DFT results

Formula, Symmetry, lab value, Method, Average electron effective mass [m_e]
CsCl-type strontium telluride, -, -, DFT-HSE06, 0.35
InS, P63/mmc, "InS (orthorhombic, Pnnm): electron mass 0.4 m_e", rev-vdW-DF2, 0.13